Computed values

Compound; Symmetry; Case; Functional; Remark; Result
cleavage of the Si-N bond in Si(OH)₂F-NHSiH₃ (Si3N4 cluster model) by aqueous F⁻ in the presence of NH₄⁺; -; 3 further explicit waters, etchant at 1 mol/L, its parts already together, associative path; ωB97M-V/SMD//B3LYP-D4; this method missed its lab check; "electronic energy of the reactant complex relative to the separated reactants -55.8 kJ/mol; electronic energy of the first transition state relative to the separated reactants (Si-F forms) -44.0 kJ/mol; electronic energy of the first intermediate relative to the separated reactants (adduct) -73.8 kJ/mol; electronic energy of the second transition state relative to the separated reactants (H transfer) -33.9 kJ/mol; electronic energy of the second intermediate relative to the separated reactants (adduct) -55.7 kJ/mol; electronic energy of the third transition state relative to the separated reactants (Si-N breaks and H transfer) -42.4 kJ/mol"
Hf(NMe2)4 adsorbed on bare monoclinic ZrO2(001); -; coverage 0.93 per nm², intact; r2SCAN+rVV10; "partly dissociated, with a bond stretched by over 18%; the clean slab may have lower forms"; "shortest bond from adsorbate N to surface Zr 2.17 Å; shortest bond from adsorbate Hf to surface O 2.16 Å; largest change in Hf-N bond length on adsorption 0.372 Å; largest change in C-N bond length on adsorption 0.041 Å"
encounter complex of PtF₆ and CH₃C(O)OH in the gas-phase protolysis yielding Pt(CH₃C(O)O)F₅ and HF; -; triplet; ωB97X-D3(BJ); -; "Pt-F distance (bond that the reaction breaks) 2.02 Å; Pt-F Mayer bond order (bond that the reaction breaks) 0.43; H-O distance (bond that the reaction breaks) 1.16 Å; H-O Mayer bond order (bond that the reaction breaks) 0.56; Pt-O distance (bond that the reaction forms) 3.72 Å; Pt-O Mayer bond order (bond that the reaction forms) 0.00"
F/Ru(0001) at a coverage of 1.3 atoms/nm²; -; recoil ejection of F from the surface, kick along the outward normal to the F atom, which has 3 F-Ru bonds to the surface and is outermost, 0.76 nm² cell at 0 K, one trajectory after a recoil of 4.323 eV; r2SCAN molecular dynamics; the fragment may still share charge with the slab where its flight was stopped; "gain in potential energy (at 8.32 fs) 0.77 eV; gain in potential energy (at 18.07 fs) 1.91 eV; gain in potential energy (at 27.94 fs) 2.67 eV; gain in potential energy (at 42.37 fs) 3.17 eV; gain in potential energy (at 58.95 fs) 3.39 eV"
OH-terminated α-cristobalite SiO₂(101) with 4.9 single Si-OH groups per nm²; -; "band of the Si-O stretch of OH bonded to Si (mixed with the bend of OH bonded to Si; the lower in wavenumber of 2 such; one mode per cell) at the reacting site after the step Hf-O-H* + SiH3(NiPr2) → Hf-O-SiH3* + HNiPr2 (earlier: HfCl4 binds at O-H and loses Cl as HCl, then H2O replaces the grafted group's Cl with OH, releasing HCl (three times)), 1.6 nm² cell"; PBEsol; "not checked against measurements; the product may have lower forms; rough, from few k-points"; infrared intensity (per cell, summed over both in-plane directions) 13 km/mol
Si/Ti-terminated Ti₅Si₃(0001) with one outermost Si atom replaced by Ir; -; -; rev-vdW-DF2; "this method missed its lab check on pure metals; reference state: run without spin, though it may be magnetic"; segregation energy (from the like site 5.1 Å deep, negative if this site is favored) -0.21 eV
HfSiO4; I41/amd; Si on Hf's site next to Si on Hf's site, charge +2, spin 1, about C1 symmetry, nucleus: O with 1 Si at 1.63 Å and 2 Hf at 2.12 to 2.33 Å, 4.45 Å from the atom with the most spin; DD-PBE0 on HSE06 geometries; -; "isotropic ¹⁷O hyperfine coupling a -5.73 MHz; axial ¹⁷O hyperfine coupling b (A∥ = a + 2b) -4.97 MHz; quadrupole coupling eQVzz/h of ¹⁷O -2.62 MHz; net spin on the atom (in its Voronoi cell) 0.054 electrons"
hydroxylated α-Al₂O₃(0001) with a bridging OH density of 15.3 nm⁻²; -; band of the torsion of CH3 bonded to Al (one mode per cell) at the reacting site after the step O-SiMe3* + Al2Me6 → O-Al2Me5* + SiMe4 (earlier: SiMe3(NMe2) binds at O-H and loses NMe2 as HNMe2), 1.4 nm² cell; PBEsol; "such values missed their lab check in r2SCAN+rVV10; the product may have lower forms; less sure, as it couples to atoms that were held"; harmonic wavenumber 307 cm-1
step AlH(CH₃)₂I* + Cu* -> AlH(CH₃)I* + Cu(CH₃)* over Al/Cu-terminated θ CuAl₂(101); -; -; harmonic transition-state theory on r2SCAN+rVV10//rev-vdW-DF2; "the same calculation in rev-vdW-DF2 missed its lab check on barriers; the barrier may be far too high, as the path may not begin at the reactant's lowest pose; only an estimate, as no saddle converged; further bonds break past the saddle"; log10 of the backward rate constant in s⁻¹ (300 °C, per site at unit coverages) 3.4
polar orthorhombic (Pca21) ZrO2 with Ge on 6.25% of the cation sites and Ti on 6.25% of the cation sites; -; stress-free, one quasi-random Zr28Ge2Ti2O64 cell, single domain, axis 1 the long one and 3 along the polarization as counted from fluorite; HSE06; "not checked against measurements; the polar phase is strongly distorted"; "elastic constant C11 209 GPa; elastic constant C22 384 GPa; elastic constant C33 362 GPa; elastic constant C23 140 GPa; elastic constant C13 47 GPa; elastic constant C12 110 GPa"
MoSi₂; I4/mmm; substrate-free layer, 2.94 nm thick, parallel to the (110) plane, 13 atomic layers, with 5.6 F atoms/nm² adsorbed in an ordered layer on the top face; PBEsol on rescaled r2SCAN geometries; -; density of states at the Fermi level (per atom of the conductor) 0.195 states/(eV atom)
excess carbon atom in a-Ti₄₂C₁₇N₄₁; -; in one cell, at the highest saddle of the easiest endless path, with nearby atoms N 1.37, Ti 2.12, Ti 2.16, Ti 2.68 Å away, without zero-point energy; PBEsol on rescaled r2SCAN geometries; "not checked against measurements; one hop may have a higher saddle; an unconverged hop may be higher; exchange with the host's own atoms wasn't searched, and may be easier; for H in metallic glasses such barriers are mostly above the measured ones; a learned potential made the glass"; activation energy of permeation (per atom, from diamond) 2.78 eV
a-GaZnO (Ga:Zn = 1:1); -; "O atom (bonded to 2 Ga and 2 Zn; 3.71 Å from the defect) at interstitial H (charge -1; as H on metal; nearest metals Ga at 1.6 Å, Zn at 2.2 Å, Ga at 2.5 Å, Zn at 2.9 Å and Zn at 3.0 Å)"; HSE06 on r2SCAN geometries; "such values missed their lab check; a learned potential made the glass; usually not the lowest form at this charge"; quadrupole coupling C_Q of ¹⁷O 3.62 MHz
diamond cubic Si; Fd-3m; C on Si's site next to Sb on Si's site, net spin 1 μB at charge 0 and 0 μB at charge -1; HISS; such values missed their lab check; emission width at 0 K (hole capture at charge -1) 0.19 eV
HfZrO₄; Pc; Si atom occupying a Hf lattice site next to a Ga atom occupying a Hf lattice site (Si_Hf–Ga_Hf), polar orthorhombic phase, Hf and Zr in alternate (001) planes, charge -1, C1 symmetry, local vibrational mode: the highest of 3, mainly a stretch of O-Si; HSE06 at r2SCAN's lattice; its lab check passed, but had no case like this; harmonic wavenumber 916 cm-1
reaction Si2H6* → 2 SiH3* on Si-terminated PtSi(011) (axes b < a < c) precovered with 5.1 F per nm²; -; 1.58 nm² cell; rev-vdW-DF2; "this method missed its lab check on clean surfaces' barriers; it may split as it lands; only an estimate, as no saddle converged"; activation barrier from the adsorbed reactant 1.96 eV
interstitial H in amorphous In-Ga-Mg oxide (In:Ga:Mg = 1:1:1); -; 154-atom sample no. 4; HISS + transition-state theory with r2SCAN prefactors; "a learned potential made the glass; the activation energy is too high, to judge by measurements on In-Ga-Zn oxides"; "activation energy of the defect's diffusivity (charge +1, 100 to 400 °C) 1.47 eV; log10 of the diffusivity's Arrhenius prefactor in cm²/s (charge +1, 100 to 400 °C) -0.7"
monoclinic HfO₂; -; Cu interstitial next to a Sr atom occupying a Hf lattice site (Cuᵢ–Sr_Hf), charge -1, atom: Cu with 5 O at 1.95 to 2.53 Å and 3 Hf at 2.49 to 2.78 Å, part of the defect; PBEsol ΔSCF on r2SCAN geometries; such values missed their lab check, which had only other elements; core-level Cu 2p binding-energy shift (relative to Cu on Hf's site at charge -3) 2.48 eV
a-Si₃N₄ with 4.3 NH₂ sites/nm² and 4.3 NH sites/nm²; -; "band of the antisymmetric N-H stretch of NH2 bonded to Si (the lower in wavenumber of 2 such; one mode per cell) at the reacting site after the step N-H* + SiMe3(NMe2) → N-SiMe3* + HNMe2, 1.2 nm² cell"; rev-vdW-DF2; "such values missed their lab check in r2SCAN+rVV10; one small patch, and a learned potential made the glass; the product may have lower forms"; harmonic wavenumber 3443 cm-1
bare W(110) slab; -; "C atom (in C2H6N; bonded to 3 H and N; one of 4 alike) of the adsorbed product of the step Ti(NMe2)3* → Ti(NMe2)2* + NMe2* (earlier: Ti(NMe2)4 dissociates at its bond to NMe2), coverage 0.88 per nm²"; PBEsol ΔSCF on r2SCAN+rVV10 geometries; "not checked against measurements; the product may have lower forms"; core-level C 1s binding-energy shift (relative to C bonded to 3 H and N in gaseous Ti(NMe2)4, a mean over 8 such atoms, after adding the adsorbate-free surface's work function) -0.56 eV
c-BP; -; Ir atom occupying a B lattice site (Ir_B); r2SCAN; the spin is unsure; "unpaired electrons (charge +2) 0.0; unpaired electrons (charge +1) 1; unpaired electrons (charge 0) 0.0; unpaired electrons (charge -1) 1; local moment on the Ir atom (charge +1, in its PAW sphere) 0.30 μB; local moment on the Ir atom (charge -1, in its PAW sphere) 0.27 μB"
a-In–Ga–Zn–O with cation ratio In:Ga:Zn = 4:1:1; -; Ga atom (bonded to 4 O at 1.80 to 1.87 Å), defect-free, quenched sample 6; LAK on r2SCAN geometries; "such values missed their lab check; a learned potential made the glass"; quadrupole coupling C_Q of ⁷¹Ga -16.3 MHz
α-quartz GeO₂; -; As interstitial (Asᵢ), in the lowest form on its migration path; HSE06; "a rival form or path lies close; not checked against measurements"; "lowest principal value of the elastic dipole (positive if it expands the crystal) (charge -1, Fermi level at the valence band top) 5.1 eV; middle principal value of the elastic dipole (positive if it expands the crystal) (charge -1, Fermi level at the valence band top) 6.2 eV; highest principal value of the elastic dipole (positive if it expands the crystal) (charge -1, Fermi level at the valence band top) 13.6 eV"
I atom transfer from adsorbed SiClI₃ to the Si-terminated Mo₅Si₃(110) surface, leaving SiClI₂*; -; -; optB88-vdW//rev-vdW-DF2; not checked against measurements; reaction energy (each species adsorbed separately) -0.53 eV